Crystal & Symmetry & Case & Theory & Result \\
\hline
CaCu$_{2}$Zn$_{2}$ & I4/mmm & - & BEEF-vdW & density of states N(E) averaged over approximately E$_{F}$ ± 0.4 eV 0.440 states/eV per atom \\
Nb$_{3}$Ag$_{2}$ (110) surface & I4/mmm & 9.5 Å film & r2SCAN meta-GGA & surface energy σ 1.77 J m⁻² \\
ThNI (thorium nitride iodide) & - & two-dimensional structure & GGA-PBEsol & E$_{vac}$ − E$_{CBM}$ 3.28 eV \\
Ba2CdH6 & I4/mmm & neutral Ba vacancy, 45-atom cell, from the pure elements & r2SCAN+rVV10 & defect formation enthalpy ΔH$_{f}$ 6.36 eV \\